| crystal | case | method | remark | result |
|---|---|---|---|---|
| amorphous SiO2 with 4.1×10¹⁴ OH/cm² | reaction O-H* + Ru(EtCp)2 → O-Ru(EtCp)* + EtCpH (Ru(EtCp)2 = bis(ethylcyclopentadienyl)ruthenium) at a full inhibitor layer of tris(dimethylamino)(methyl)silane (bound by SiMe(NMe2)3 + H* → SiC5H15N2* + C2H7N; 1.4 per nm²), less one molecule per cell,, 1.45 nm² supercell, gas pressure 10 Pa | transition-state theory on r²SCAN+rVV10 | not checked against measurements; one patch of a glass that a learned potential made; the product can fall back, so it assumes a further step that takes 1 s; the slab has a lower form; with estimated vibrations | log10 of the net turnover frequency in s⁻¹ at 150 °C, neglecting competing reactions -12.3; log10 of the net turnover frequency in s⁻¹ at 250 °C, neglecting competing reactions -11.5; log10 of the net turnover frequency in s⁻¹ at 350 °C, neglecting competing reactions -11.5 |
| Sr-doped polar orthorhombic Hf0.5Zr0.5O2 (Pca2₁) with Sr on 6.25% of cation sites and charge-compensating vacancies on 3.12% of O sites | (001) film with εxx = εyy = -2% in the film plane, one quasirandom Hf15Zr15Sr2O62 supercell, monodomain, index 1 for the long axis, index 3 for the polarization direction relative to fluorite | PBEsol | not checked against measurements | elastic constant C44 84 GPa; elastic constant C55 81 GPa; elastic constant C66 113 GPa |
| Si(100)-2×1 fully terminated by H–Si–Si–H dimers | reaction Si-H* + SiH3(NSi2H6) → Si-NSi2H6* + SiH4 (ligand's swap with surface hydrogen), simulation cell of area 1.18 nm² | r²SCAN+rVV10 | not checked against measurements | E(pre-reaction complex) − E(surface) − E(gas-phase reactant) -0.44 eV; overall reaction energy ΔE (isolated reactants → isolated products) -0.15 eV; energy of reaction with all products still adsorbed, relative to the isolated reactants -0.31 eV; E_des of the gas-phase product 0.16 eV |
| low-density non-crystalline InGaZnO4 (mass density 5.53 g/cm³) | In atom (bonded to 5 O; 2.86 Å from the defect) at an O vacancy holding two H (charge +2; as one H on metal and a hydroxyl; the missing O was bonded to 2 In, 1 Ga and 1 Zn; nearest metals Ga at 1.7 Å, Zn at 2.0 Å, In at 2.6 Å, In at 2.9 Å and Ga at 3.1 Å) | r2SCAN | not checked against measurements; a learned potential made the glass; without the cell's charged background, about 0.2 eV higher per unit of positive charge; with the core hole its sign may differ | initial-state In 1s core-level shift (CLS) from the mean In binding energy in the defect-free film 0.26 eV; initial-state ΔBE(In 1s) vs. the same atom without the defect 0.29 eV |
| Cu (111), bare | reaction MoO2Cl2 → MoO2Cl* + Cl* at a full inhibitor layer of 3-hexyne (bound by hexyne → C6H9* + ½ H2; 2.7 per nm²), 1.48 nm² supercell, gas pressure 10 Pa | transition-state theory on optB88-vdW//r²SCAN+rVV10 | not checked against measurements; the product can fall back, so it assumes a further step that takes 1 s; with estimated vibrations | log10 of the net turnover frequency in s⁻¹ at 250 °C, neglecting competing reactions -4.7; log10 of the net turnover frequency in s⁻¹ at 400 °C, neglecting competing reactions -6.5; log10 of the net turnover frequency in s⁻¹ at 550 °C, neglecting competing reactions -7.6 |
| C-doped t-HfO2 (P42/nmc, 6.25% C on cation sites) | no applied stress, one SQS realization with cell contents Hf30C2O64 | r²SCAN+rVV10 | the tetragonal cell is distorted, and is tetragonal only on average; the cell is held, and may deform if free | effective polar optical phonon frequency 250 cm^-1 |
| loss of O⁻ from SO2Br on gas-phase electron attachment to leave neutral SOBr | - | CCSD(T)//ωB97X-D3(BJ) | not checked against measurements | thermochemical threshold Eth(0 K) 2.30 eV |
| reaction Ru(C6H6)(chd)* + O* → Ru(chd)* + cyclo[CH(O)CHCHCHCHCH]* on Ru(0001) | chd: 1,3-cyclohexadiene | r²SCAN+rVV10//rev-vdW-DF2 | this method puts whole depositions too far uphill | ΔE of reaction with adsorbates at infinite separation -1.21 eV |
| the gas-phase dissociative electron attachment e⁻ + CBr3I → CBr3 + I⁻ | - | r²SCAN-D4//ωB97X-D3(BJ) | not checked against measurements | thermochemical threshold Eth(0 K) -1.56 eV |
| gas-phase reaction SbH2(NHMe) → SbH3 + HN=CH2 | - | CCSD(T)//PBE0-D3(BJ) | not checked against measurements | one-step enthalpy of the transition state relative to the reactants at 298 K 303.1 kJ mol⁻¹ |
| the reaction Ti(cyclo[CCHCHCHCHCH])(C6H6)* → Ti(C6H6)* + cyclo[CCHCHCHCHCH]* on Al-terminated γ-TiAl(110) | - | RPBE//rev-vdW-DF2 | this method puts whole depositions too far uphill; may include the slab's own magnetism | ΔE of reaction with adsorbates at infinite separation -0.40 eV |
| gas-phase dissociative electron attachment e⁻ + iPrOH → OiPr⁻ + H | parent molecule: isopropanol | ωB97M-V//ωB97X-D3(BJ) | not checked against measurements | thermochemical threshold Eth(0 K) 2.70 eV |